| Compound | Symmetry | Method | Hole mass (harmonic mean over directions) [m_e] |
|---|---|---|---|
| Na₂InScSeS₃ | Pm | AM05 | 0.476 |